Formula & System & Functional & Remark & Smallest-magnitude principal value of the ⁴⁵Sc hyperfine tensor [MHz] & Middle-magnitude principal ⁴⁵Sc HFCC [MHz] & Scandium-45 principal hyperfine parameter of greatest magnitude [MHz] & Core-polarisation contribution to A_iso(⁴⁵Sc) [MHz] \\
\hline
ferroelectric orthorhombic hafnium oxide & Hf-site Sc adjacent to a vacant O site (Sc_Hf–Va_O), charge +2, spin 1/2, on the O site with 3 Hf at a mean 2.10 Å, about C1 symmetry, nucleus: Sc with 6 O at 2.05 to 2.26 Å, part of the defect, 2.26 Å from the atom with the most spin & HSE & transition-metal guests' couplings missed their lab check; the electron may be partly the host's own & -6.93 & -9.44 & -10.0 & 1.04 \\